Within PBE0-D3(BJ)/SMD//B3LYP-D4 with no outer waters and a literature proton hydration energy, the acid dissociation [Ge(OH)2(H2O)] ⇌ [Ge(OH)3]⁻ + H⁺ in water (remark: the same calculation in ωB97M-V/SMD missed its lab check; the method's mean absolute error on like measurements is 4.1 log units) is found to have a pKa (25 °C) of 7.3.

Within r²SCAN+rVV10, the reaction Si-C + H2S → Si-SH + H-C of one molecule with one Si-C bond in amorphous SiCN:H dielectric whose H atomic fraction is 39% (represented by Si36N22C28H54) (at one 1.85 Å bond picked as typical, with the attacked Si bonded to 1 H, 1 N and 2 C, and the leaving C to 1 H and 3 Si at angles of 106°, 110° and 116° to the bond, with the molecule beside it, before it reacts) (remark: the glass is a bond-switching model) is found to have an interatomic distance from the attacked Si center to the leaving-group C of 1.84 Å, an internuclear distance r between the attacked silicon and the sulfur of the attacking molecule of 4.55 Å, a distance d(S–H) between the molecule's S and the H being transferred of 1.35 Å and a d(C_leaving–H_transferred) of 4.18 Å.

Within r²SCAN+rVV10//rev-vdW-DF2, the reaction HBr* → Br* + H* on W(110) (remark: the same calculation in rev-vdW-DF2 missed its lab check; the saddle is mainly another motion than the bond's breaking) is found to have an activation energy from the adsorbed reactant of 0.01 eV and a TS energy vs. gas-phase reactant of -0.52 eV.

the gas-phase reaction NbBr3 → NbBr2 + Br was studied in PBE0-D3(BJ) (remark: not checked against measurements), where its ΔH_diss(298 K) of the bond equals 354.6 kJ mol⁻¹ and its ΔS of reaction at T = 298 K and p = 1 bar equals 119 J/(mol K).

An H atom (neighbours In at 1.88 Å (which has 5 O), In at 2.00 Å (5 O), In at 2.25 Å (5 O); nearest O at 2.64 and 2.73 Å) at an O vacancy holding two H (charge +2; as one H on metal and a hydroxyl; the missing O was bonded to 3 In; nearest metals In at 1.8 Å, In at 2.2 Å, In at 2.3 Å, In at 3.7 Å and In at 3.7 Å) in amorphous indium gallium oxide with an atomic In:Ga ratio of 3:1 was studied in r²SCAN (remark: such values missed their lab check, which had only other elements; a learned potential made the glass; the sign means little, as η is near 1), where its ²H quadrupole coupling constant C_Q equals 0.042 MHz and its quadrupole asymmetry parameter η equals 0.88.

HfCl4 adsorbed on a full inhibitor layer of 3-hexyne (bound by hexyne → C6H9* + ½ H2; 3.2 per nm²) on pristine Ru(0001) (supercell area of 1.57 nm²) was studied in transition-state theory on r²SCAN+rVV10 (remark: not checked against measurements; with estimated vibrations), where its Arrhenius activation energy of molecular desorption at 250 °C equals 0.37 eV, its log10(ν_des / s⁻¹) for desorption of the intact molecule at 250 °C equals 16.5, its log10 of the molecular desorption rate constant in s⁻¹ at 150 °C equals 12.0 and its log10 of the molecular desorption rate constant in s⁻¹ at 250 °C equals 12.9.

An ordered monolayer of the carboxylic acid C7H5F9O2 (R-COOH → RCOO* + H*, R = 1H,1H,2H,2H-perfluorohexyl, H* on a surface anion) on pristine Cu2O(111) (2-molecule cell, 2.15 molecules/nm²) was studied in rev-vdW-DF2 (remark: this kind of calculation missed its lab check; a non-stoichiometric surface may be more stable; protons moved, so the layer isn't quite the equation's product; includes a rearrangement of the surface), where its monolayer thickness (top atom of the uncoated surface to top atom of the molecules, excluding H) equals 6.9 Å.

Within ωB97M-V//ωB97X-D3(BJ), the EI fragmentation SnCl2(NH2)2 + e⁻ → [NH2]⁺ + SnCl2(NH2) + 2e⁻ (gas phase) (remark: not checked against measurements) is found to have a minimum energy thermochemically required for the reaction at 0 K of 14.16 eV.

Within r²SCAN ΔSCF on r²SCAN+rVV10 geometries, a surface Ti atom (bonded to 8 Si, and to O of the adsorbate; level with the adsorbate-free surface's top heavy atom; one of 2 alike) beside intact adsorbed HCOOH on bare C54-TiSi2(001) (coverage 0.64 per nm²) (remark: its lab check passed, but had no case like this; the thin slab distorts; the surface is metastable, as it has a lower form; its calibration, in a metal, may not carry over) is found to have a Ti 2p3/2 BE (vs. EF, one-point calibration to experiment) of 453.90 eV.

W on Sn's site in rutile SnO2 [P42/mnm] (charge +2, no free-carrier scattering, averaged over directions) was studied in HSE06 (partly with r²SCAN force constants) + T-matrix and Boltzmann transport (remark: the same calculation in r2SCAN missed its lab check on dopants that give free carriers; the defect's scattering is probably a little low; the change in the bonds probably reaches beyond the atoms calculated), where its defect density threshold for 10% suppression of κph at T = 300 K equals 1.9e+19 per cm³ and its defect density threshold for 50% suppression of κph at T = 300 K equals 2.9e+20 per cm³.

Within LAK + Boltzmann transport with a constant mean free path, YMgZn [P-62m] (r2SCAN-relaxed structure) (remark: the same calculation in r2SCAN missed its lab check; so anisotropic that a polycrystal's value can lie far from the mean) is found to have an apparent carrier concentration from the magnitude of the mean Hall coefficient at 295 K of 1.90 ×10²² cm⁻³ and a Hall mobility μH at 295 K per nanometer of mean free path of 2.02 cm²/(V s).

Within RPBE, Fe(Si) in CoSi2 [Fm-3m] (remark: not checked against measurements) is found to have a ΔEf relative to the most stable Fe site (Co-rich limit set by E_f = 0 for a native defect) of 1.13 eV, a ΔEf relative to the most stable Fe site (Si-rich limit set by E_f = 0 for a native defect) of 1.90 eV and a formation energy relative to the most stable Fe site, at the midpoint of the chemical potential range of 1.35 eV.